Calculated properties

compound  case  functional  remark  result
HCl-mediated Si–N bond cleavage in the Si(NHSiH₃)₂(OH)-NHSiH₃ cluster model of SiN_x in water  1 mol dm⁻³ preassociated etchant, 3 further water molecules treated explicitly, direct adduct-free route, not the lowest-lying one located  ωB97M-V/SMD//B3LYP-D4  this method missed its lab check; ωB97M-V's Si-N barriers are far below those from measured etch rates  largest free energy barrier at 25 °C measured from the reactants or any preceding minimum 47.2 kJ/mol
the aqueous cleavage of the Sn-O bond of Sn(OH)3-OSn(OH)3 (a cluster model of SnO2) by two HF  3 further explicit waters, etchant at 1 mol/L, its parts already together, a path on which the metal first binds the new group  ωB97M-V/SMD//B3LYP-D4  this method missed its lab check; the metal has fewer neighbors than in many solids, so may react far more easily than its film; the metal may hold too few waters; ωB97M-V's barriers on metals are below measured ones; forms with a further bridge, which can be much lower, were left out  largest free energy barrier at 25 °C measured from the reactants or any preceding minimum 63.5 kJ/mol; log10 of the reaction rate per bond in 1/s from the Eyring equation at 25 °C with the preassociated etchant complex at 1 M 1.7